Relaxed structures from a DFT study of Ga on As's site next to interstitial Li in GaAs (F-43m)

They can include metastable forms, forms that only their symmetry keeps from distorting, and reference structures, such as a clean host or a free molecule. Many lattices were held, and may come from another functional. Learned potentials proposed many of the starting structures, and made any amorphous part.

A supercell with the defect (107 As, 109 Ga and 1 Li atoms, charge -1), relaxed in r2SCAN:
217
Lattice="0 0 -17.0037 17.0042 0 0 0 -17.0043 0" pbc="T T T"
Ga 5.697 -16.995 -16.995
Ga 2.843 -14.139 -16.995
As 1.383 -15.553 -15.553
As 7.098 -15.579 -15.579
As 12.753 -15.586 -15.586
As 15.582 -12.752 -15.59
As 4.26 -12.74 -15.578
As 9.922 -12.75 -15.584
As 1.416 -9.916 -15.588
As 7.088 -9.915 -15.585
As 12.752 -9.919 -15.586
As 4.251 -7.083 -15.587
As 9.919 -7.085 -15.586
As 15.587 -7.084 -15.589
As 1.429 -4.261 -15.58
As 7.086 -4.255 -15.591
As 12.753 -4.25 -15.589
As 4.282 -1.451 -15.557
As 9.921 -1.417 -15.588
As 15.572 -1.403 -15.576
Ga 5.673 -14.166 -14.165
Ga 11.339 -14.172 -14.171
Ga 2.834 -11.326 -14.167
Ga 8.504 -11.334 -14.17
Ga 14.17 -11.335 -14.17
Ga 5.666 -8.498 -14.172
Ga 11.338 -8.5 -14.17
Ga 17.001 -8.5 -14.17
Ga 2.819 -5.676 -14.168
Ga 8.502 -5.668 -14.171
Ga 14.172 -5.667 -14.172
Ga 11.338 -2.838 -14.17
Ga 16.999 -2.838 -14.193
Ga 8.512 0 -14.166
Ga 14.159 -0.013 -14.164
Ga 2.843 -16.995 -14.141
Ga 16.989 -14.134 -14.133
Ga 5.702 -2.848 -14.136
As 15.583 -15.59 -12.751
As 12.754 -12.753 -12.753
As 4.253 -9.915 -12.75
As 9.92 -9.918 -12.752
As 15.586 -9.919 -12.752
As 7.085 -7.084 -12.753
As 12.753 -7.085 -12.753
As 4.247 -4.255 -12.752
As 9.919 -4.252 -12.752
As 15.588 -4.249 -12.754
As 1.412 -1.421 -12.756
As 4.259 -15.579 -12.74
As 9.922 -15.585 -12.75
As 1.422 -12.737 -12.738
As 7.088 -12.75 -12.75
As 1.415 -7.093 -12.744
As 7.099 -1.412 -12.739
As 12.743 -1.418 -12.742
Ga 2.835 -14.167 -11.326
Ga 8.504 -14.17 -11.334
Ga 14.171 -14.171 -11.334
Ga 5.668 -11.334 -11.334
Ga 11.338 -11.336 -11.336
Ga 17.002 -11.329 -11.328
Ga 2.832 -8.503 -11.331
Ga 8.502 -8.501 -11.336
Ga 14.17 -8.501 -11.337
Ga 5.667 -5.668 -11.336
Ga 11.337 -5.669 -11.337
Ga 17.002 -5.668 -11.336
Ga 2.832 -2.832 -11.337
Ga 8.509 -2.835 -11.329
Ga 14.17 -2.836 -11.336
Ga 0.002 -0.002 -11.336
Ga 5.672 0 -11.326
Ga 11.334 -0.001 -11.33
As 1.417 -15.588 -9.916
As 7.088 -15.585 -9.916
As 12.753 -15.587 -9.918
As 9.92 -12.752 -9.918
As 15.586 -12.753 -9.918
As 4.253 -12.75 -9.916
As 1.417 -9.919 -9.919
As 7.086 -9.918 -9.918
As 12.753 -9.919 -9.919
As 4.252 -7.085 -9.919
As 9.919 -7.085 -9.919
As 15.586 -7.086 -9.92
As 1.416 -4.251 -9.919
As 7.085 -4.252 -9.919
As 12.752 -4.253 -9.919
As 4.25 -1.417 -9.917
As 9.919 -1.417 -9.919
As 15.587 -1.418 -9.918
Ga 5.667 -14.172 -8.499
Ga 11.339 -14.17 -8.5
Ga 17.001 -14.171 -8.498
Ga 2.832 -11.331 -8.504
Ga 8.502 -11.336 -8.501
Ga 14.17 -11.338 -8.5
Ga -0.001 -8.508 -8.507
Ga 5.668 -8.5 -8.5
Ga 11.337 -8.502 -8.501
Ga 2.835 -5.668 -8.502
Ga 8.501 -5.669 -8.501
Ga 14.171 -5.668 -8.502
Ga 0.001 -2.834 -8.495
Ga 5.668 -2.838 -8.5
Ga 11.331 -2.834 -8.507
Ga 2.831 -0.003 -8.494
Ga 8.508 -0.001 -8.504
Ga 14.171 0.001 -8.499
As 4.252 -15.586 -7.085
As 9.92 -15.587 -7.085
As 15.589 -15.59 -7.083
As 7.085 -12.753 -7.085
As 12.754 -12.754 -7.084
As 1.416 -12.744 -7.094
As 4.252 -9.919 -7.086
As 9.919 -9.919 -7.085
As 15.586 -9.92 -7.086
As 1.417 -7.099 -7.099
As 7.085 -7.085 -7.085
As 12.753 -7.086 -7.085
As 4.249 -4.251 -7.085
As 9.919 -4.253 -7.086
As 15.584 -4.254 -7.086
As 1.416 -1.418 -7.078
As 7.096 -1.418 -7.095
As 12.741 -1.417 -7.097
Ga 2.82 -14.168 -5.678
Ga 8.504 -14.171 -5.668
Ga 14.173 -14.173 -5.665
Ga -0.002 -11.338 -5.667
Ga 5.668 -11.335 -5.668
Ga 11.338 -11.338 -5.668
Ga 2.836 -8.501 -5.668
Ga 8.502 -8.501 -5.669
Ga 14.171 -8.503 -5.667
Ga 0.008 -5.684 -5.684
Ga 5.666 -5.667 -5.666
Ga 11.336 -5.668 -5.667
Ga 2.833 -2.839 -5.651
Ga 8.502 -2.837 -5.668
Ga 14.157 -2.826 -5.682
Ga 5.673 -0.013 -5.68
Ga 11.339 0.001 -5.667
Ga 17.001 -0.004 -5.648
As 1.432 -15.58 -4.262
As 7.087 -15.59 -4.256
As 4.248 -12.751 -4.256
As 9.92 -12.753 -4.252
As 1.416 -9.918 -4.252
As 7.086 -9.919 -4.253
As 12.752 -9.92 -4.252
As 4.249 -7.084 -4.251
As 9.919 -7.086 -4.253
As 15.584 -7.086 -4.255
As 1.396 -4.274 -4.275
As 12.752 -4.254 -4.254
As 4.262 -1.403 -4.267
As 9.92 -1.418 -4.251
As 15.568 -1.44 -4.27
As 12.755 -15.59 -4.249
As 15.59 -12.755 -4.248
As 7.084 -4.249 -4.25
Ga 11.34 -14.171 -2.837
Ga 17.001 -14.196 -2.837
Ga 5.705 -14.133 -2.849
Ga 2.833 -11.336 -2.833
Ga 8.51 -11.329 -2.837
Ga 14.171 -11.338 -2.836
Ga 0.001 -8.496 -2.833
Ga 5.668 -8.5 -2.838
Ga 11.331 -8.508 -2.835
Ga 2.832 -5.651 -2.84
Ga 8.502 -5.668 -2.836
Ga 14.154 -5.685 -2.826
Ga 0.005 -2.836 -2.829
Ga 5.644 -2.838 -2.84
Ga 11.343 -2.834 -2.833
Ga 2.774 -0.067 -2.819
Ga 8.502 -0.002 -2.832
Ga 14.19 -0.004 -2.837
As 4.284 -15.553 -1.451
Ga 1.35 -1.475 -1.484
As 9.922 -15.588 -1.417
As 15.576 -15.58 -1.402
As 1.412 -12.755 -1.422
As 7.1 -12.737 -1.412
As 12.744 -12.744 -1.418
As 4.25 -9.916 -1.418
As 9.919 -9.919 -1.417
As 15.587 -9.918 -1.418
As 1.415 -7.077 -1.419
As 7.094 -7.093 -1.419
As 12.739 -7.099 -1.417
As 4.258 -4.261 -1.405
As 9.919 -4.251 -1.418
As 15.563 -4.274 -1.438
As 7.082 -1.421 -1.422
As 12.76 -1.418 -1.418
Ga 2.766 -2.817 -0.068
Ga 0.015 -0.067 -0.06
Li 2.755 -0.069 -0.079
Ga 8.512 -14.167 0
Ga 14.161 -14.168 -0.014
Ga 0.002 -11.336 -0.001
Ga 5.671 -11.326 0
Ga 11.334 -11.331 -0.002
Ga 2.831 -8.493 -0.004
Ga 8.507 -8.503 -0.002
Ga 14.17 -8.501 0.001
Ga 5.67 -5.676 -0.015
Ga 11.337 -5.668 0.001
Ga 16.998 -5.65 -0.002
Ga 8.501 -2.832 -0.002
Ga 14.187 -2.839 -0.001
Ga 11.344 -0.003 -0.003
